{"formula": "C2SiZr", "sg": "P6_3mc", "xc": "GGA-PBE", "me* [m_e]": 0.46}
{"formula": "MgCd2ZnSe4", "sg": "I-4", "xc": "GGA-PBE", "me* [m_e]": 0.10}
{"formula": "LiNaO6Ta2", "sg": "R3", "xc": "GGA-PBEsol", "me* [m_e]": 2.39}
{"formula": "BaF2I2Sr", "sg": "Imma", "xc": "GGA-PBEsol", "me* [m_e]": 0.34}
{"formula": "AlO7ScSi2", "sg": "C2", "xc": "MS2", "me* [m_e]": 1.39}
{"formula": "BiI6Y", "sg": "R3", "xc": "GLLB-SC", "me* [m_e]": 1.88}
{"formula": "SSe3W2", "sg": "Pmc2_1", "case": "freestanding sheet, 1-layer slab", "xc": "PBE+D3(BJ)", "remark": "doubtful", "me* [m_e]": 0.48}
{"formula": "Ba3Nb2O15Sr2Ta2", "sg": "P3m1", "xc": "GGA-PBE", "me* [m_e]": 0.80}
{"formula": "O6Pb2SnTi", "sg": "I4mm", "xc": "vdW-DF", "me* [m_e]": 0.85}
{"formula": "3R-WS2", "sg": "R3m", "case": "sheet, 1 layer", "xc": "r2SCAN+rVV10", "me* [m_e]": 0.30}
{"formula": "Cs2LiAgCl4", "sg": "P4mm", "xc": "PBE+D3(BJ)", "me* [m_e]": 0.40}
{"formula": "Ga8SSe5Te2", "case": "freestanding sheet", "xc": "PBEsol+D3(BJ)", "me* [m_e]": 0.17}
{"formula": "Sb4SeTe5", "sg": "P2/m", "case": "sheet, 2 layers", "xc": "PBE+D3(BJ)", "me* [m_e]": 0.09}
{"formula": "As4Ga3In3P2", "sg": "C222", "xc": "r²SCAN", "me* [m_e]": 0.03}
{"formula": "MoO6W", "sg": "Pm", "xc": "optB88-vdW", "remark": "doubtful", "me* [m_e]": 0.72}
{"formula": "Br11Cs4HfIZr", "sg": "Cm", "xc": "r²SCAN", "remark": "doubtful", "me* [m_e]": 1.99}
{"formula": "Ge4SSeTe2", "sg": "Pm", "xc": "rev-vdW-DF2", "me* [m_e]": 0.22}
{"formula": "Bi2STe2", "case": "freestanding sheet", "xc": "GGA-PBEsol", "me* [m_e]": 0.11}
{"formula": "CdF4Sr", "sg": "R-3m", "xc": "GGA-PBEsol", "me* [m_e]": 0.53}
{"formula": "Pb5CdTe6", "sg": "C2/m", "xc": "GGA-PBEsol", "remark": "doubtful: the gap is so narrow that the bands may be inverted", "me* [m_e]": 0.17}
{"formula": "CaZnCd2O4", "sg": "P-42m", "xc": "DFT-LDA", "me* [m_e]": 0.22}
{"formula": "Ba4S3Te", "sg": "Pm-3m", "xc": "GLLB-SC", "me* [m_e]": 0.43}
{"formula": "In3P2As", "sg": "I-4m2", "xc": "LAK", "me* [m_e]": 0.07}
{"formula": "AlGa2N4Sc", "sg": "P2/m", "xc": "GGA-PBE", "me* [m_e]": 0.28}
{"formula": "HfSe4Sn", "sg": "C2", "xc": "GGA-PBE", "me* [m_e]": 0.59}
{"formula": "GaInS2", "sg": "P-3m1", "case": "freestanding sheet, 2L", "xc": "PBE+D3(BJ)", "me* [m_e]": 0.21}
{"formula": "TaNbP2O10", "sg": "P4mm", "xc": "PW91", "me* [m_e]": 1.47}
{"formula": "Zn2SnSiN4", "sg": "Pc", "xc": "GGA-PBE", "me* [m_e]": 0.18}
{"formula": "B2GaN6Sc3", "sg": "Cm", "xc": "GGA-PBEsol", "remark": "doubtful", "me* [m_e]": 0.83}
{"formula": "Ga2AlSbAs2", "sg": "Cm", "xc": "optB88-vdW", "remark": "doubtful: the gap is so narrow that the bands may be inverted", "me* [m_e]": 0.04}
{"formula": "In2Ga2Se3S", "case": "sheet", "xc": "PBEsol+D3", "me* [m_e]": 0.19}
{"formula": "Cl8HfZr", "sg": "P2", "xc": "r²SCAN", "remark": "doubtful", "me* [m_e]": 3.73}